1. SnSi11 (C2), on the lattice of GeSi11: DFT (PBE) (remark: doubtful) electron band mass 0.33 m₀
2. SrAl2B2O7 (R32), on the lattice of BaAl2B2O7: DFT (PBEsol) electron band mass 0.53 m₀
3. ScInBi2O6 (R3), +2.25% shear strain between [0001] and [11-20]: r2SCAN meta-GGA (remark: doubtful) electron band mass 0.73 m₀
4. BaCaTi2O6 (Amm2): r2SCAN meta-GGA electron band mass 0.73 m₀
5. W3MoSe8 (Imm2), -4.5% biaxial strain in the (010) plane: PBE+D3(BJ) (remark: doubtful) electron band mass 0.35 m₀
6. ZrO2 (C2/m), on the lattice of TiO2: DFT (PBEsol) (remark: doubtful: a control may not isolate what it is meant to, or may not be quite as described) electron band mass 1.64 m₀
7. Zn4S3O (Cm), +2.4% biaxial strain in the (010) plane, other dimensions held: PBEsol+D3 electron band mass 0.16 m₀
8. Pb8SeTe7 (C2/m), +1.6% uniaxial strain along [010], other dimensions held: DFT (PBE) electron band mass 0.14 m₀